Ti at the Σ19 (116)[1-10] symmetric tilt grain boundary in bcc Mo, substituting on the most compressed Mo site, one solute atom per 0.61 nm² | r²SCAN (remark: this method missed its lab check) | solute binding energy relative to a substitutional site in bulk Mo, negative if bound 0.31 eV